Calculated properties

## CsBe4Sb3 (space group P4/mmm)
r2SCAN results
mass density: 4.706 g/cc
⟨d_NN⟩: 2.670 Å
length of lattice vector a: 4.101 Å
c-axis lattice parameter: 11.21 Å
mean distance between the Sb site and its first-shell neighbors: 2.535 Å

## orthorhombic ZnS (space group Cmcm)
r2SCAN+rVV10 results
mass density: 4.406 g/cc
⟨d_NN⟩: 2.418 Å
length of lattice vector a: 3.461 Å
cell length b: 12.19 Å
c-axis lattice parameter: 3.481 Å
mean distance between the zinc site and the 5 closest atoms: 2.470 Å
experiment: ZnS (wurtzite, P63mc): density 4.09 g/cm³ (natural mineral)

## triclinic InPdCl6 (space group P-1)
r2SCAN results
mass density: 3.881 g/cc
⟨d_NN⟩: 2.394 Å
length of lattice vector a: 6.091 Å
cell length b: 6.106 Å
c-axis lattice parameter: 6.598 Å
mean distance between the indium site and the 6 closest atoms: 2.553 Å

## monoclinic Ti2V2S5Se3 (space group Pm)
rev-vdW-DF2 results
mass density: 4.376 g/cc
⟨d_NN⟩: 2.403 Å
length of lattice vector a: 5.772 Å
cell length b: 3.325 Å
c-axis lattice parameter: 11.76 Å
β (conventional cell): 90.37 °

## Ag2Au5 (space group R-3m)
PBEsol results
mass density: 16.87 g/cc
⟨d_NN⟩: 2.867 Å
length of lattice vector a: 2.882 Å
c-axis lattice parameter: 49.30 Å
mean distance between the gold site and the 12 closest atoms: 2.882 Å

## trigonal Sn4Pd3Co (space group P-3m1)
r2SCAN results
mass density: 9.209 g/cc
⟨d_NN⟩: 2.656 Å
length of lattice vector a: 4.036 Å
c-axis lattice parameter: 10.90 Å
mean distance between the palladium site and the 8 closest atoms: 2.739 Å

## rhombohedral NiO (space group R3m)
r2SCAN results
remark: doubtful: two programs disagree under PBEsol
mass density: 5.614 g/cc
c-axis lattice parameter: 24.67 Å
experiment: NiO (Fm-3m): density 6.69 g/cm³ (293 K)

## monoclinic TaMo3Se4Te4 (space group Pm)
r2SCAN+rVV10 results
mass density: 7.524 g/cc
⟨d_NN⟩: 2.607 Å
length of lattice vector a: 5.996 Å
cell length b: 3.462 Å
c-axis lattice parameter: 13.78 Å
β (conventional cell): 91.90 °

## GdHfN2 (space group R-3m)
PBEsol results
mass density: 11.77 g/cc
⟨d_NN⟩: 2.297 Å
length of lattice vector a: 3.281 Å
c-axis lattice parameter: 16.50 Å
mean distance between the gadolinium site and the 6 closest atoms: 2.440 Å

## orthorhombic RuUB4 (space group Cmmm)
PBEsol results
mass density: 10.77 g/cc
⟨d_NN⟩: 1.964 Å
length of lattice vector a: 7.267 Å
cell length b: 9.336 Å
c-axis lattice parameter: 3.476 Å
mean distance between the ruthenium site and the 10 closest atoms: 2.317 Å

## tetragonal NiGeS2 (space group P4/nmm)
r2SCAN+rVV10 results
mass density: 4.348 g/cc
⟨d_NN⟩: 2.278 Å
length of lattice vector a: 4.270 Å
c-axis lattice parameter: 8.189 Å
mean distance between the sulfur site and the 4 closest atoms: 2.354 Å

## trigonal Ta2SrCa3O9 (space group P-3m1)
HSE06 results
mass density: 5.265 g/cc
⟨d_NN⟩: 2.088 Å
length of lattice vector a: 5.663 Å
c-axis lattice parameter: 8.105 Å
mean distance between the Ca site and its first-shell neighbors: 2.752 Å